| Compound | Space group | Case | Theory | Remark | Result |
|---|---|---|---|---|---|
| WReS4 | - | Se substituting for S (site 3 of 4) in a sheet, 1 in 24 | r2SCAN meta-GGA | - | a-axis length 6.468 Å; cell parameter along the b axis 6.467 Å; vertical height h between the lowest and highest atoms 3.545 Å; average of the 3 shortest interatomic distances from the doping site 2.578 Å; ΔA$_{atom}$/A$_{atom}$ 0.383 % |
| Mg$_2$Ir$_3$Zn$_3$ | Amm2 | Co substituting for Ir (site 2 of 2), 1/9 substitution | vdW-DF2 | - | electronic DOS in a window of about ±0.4 eV centered on the Fermi energy 0.550 states/eV per atom; spin polarisation in the vicinity of the Fermi level -17.47 %; net spin magnetic moment per cell 1.114 μB; largest single-site spin moment (m$_{max}$) 1.123 μB |
| HfRuNiZn | Pmmm | Co substituting for Ni, 1 in 8 | MS-B86bl | - | electronic DOS in a window of about ±0.4 eV centered on the Fermi energy 0.283 states/eV per atom |
| ordered Mg$_{0.75}$Cd$_{0.25}$Se | P-43m | - | r2SCAN+D3(BJ)-ATM | - | hole conductivity effective mass (directional harmonic mean) 0.493 m_0; formation energy referenced to the F-43m phases of CdSe and MgSe 0.963 meV/atom |
| Li9BiSb2 | Immm | (001) surface, 13.9 Å film | WC | doubtful: it includes the strain energy of another functional's geometry | specific surface energy 0.7 J m⁻² |
| VIr2Zn | P4/mmm | (110) surface, 7.9 Å film | HSEsol | doubtful: it includes the strain energy of another functional's geometry | specific surface energy 2.8 J m⁻² |
| Cu2ZnHfS4 | P-42m | - | r2SCAN meta-GGA | - | G$_{Hill}$ 22.73 GPa; Young's modulus (Voigt–Reuss–Hill average) 62.32 GPa; elastic stiffness constant C$_{11}$ 104.4 GPa; elastic stiffness constant C$_{12}$ 74.54 GPa; elastic stiffness constant C$_{13}$ 67.82 GPa; elastic stiffness constant C$_{33}$ 96.92 GPa |
| Pt$_4$Cu(10-11) | R-3m | thickness t = 4.7 Å | r2SCAN meta-GGA | - | average nearest-neighbor distance 2.520 Å; vertical distance between the film's topmost and bottommost nuclei 2.918 Å; closest atom–atom distance 2.488 Å |
| Hf$_3$S$_3$Se$_2$Te | P3m1 | Bi substituting for Te, 1/4 substitution | r2SCAN+D3(BJ) | - | substitution energy 1.5 eV |
| NbMnFeAl | F-43m | - | DFT (PBEsol) | - | softest optical mode frequency at q = 0 (negative if unstable) 235.0 cm^-1 |
| ordered Sc$_{0.25}$In$_{0.25}$Al$_{0.5}$N | P3m1 | neutral Al vacancy defect (site 3 of 4), 48-atom supercell | HSE06 hybrid DFT | doubtful | calculated largest E$_g$ near the Fermi energy 0.569 eV |
| Ca$_4$NAsTe | Cmcm | P substituting for As, 1/4 substitution | DFT (PBEsol) | - | calculated largest E$_g$ near the Fermi energy 0.633 eV; calculated highest occupied to lowest unoccupied eigenvalue gap 0.633 eV |
| ordered InP$_{0.375}$As$_{0.625}$ | R3m | neutral P vacancy defect (site 2 of 3), 48-atom cell, chemical potentials of the pure elements | HSE06 hybrid DFT | doubtful: it includes the strain energy of another functional's geometry | ΔE$_f$ 3.0 eV |
| Mn$_2$B | I4/mcm | O substituting for B, 12.5% O substitution | PBEsol+U | - | electronic DOS in a window of about ±0.4 eV centered on the Fermi energy 0.981 states/eV per atom |
| TaMoS$_3$Se | P1 | - | r2SCAN+rVV10 | - | electronic DOS in a window of about ±0.4 eV centered on the Fermi energy 0.479 states/eV per atom |
| TiCo4Ni4 | I4/mmm | - | SOGGA | - | electronic DOS in a window of about ±0.4 eV centered on the Fermi energy 1.142 states/eV per atom; spin polarisation in the vicinity of the Fermi level -55.66 %; largest single-site spin moment (m$_{max}$) 1.392 μB |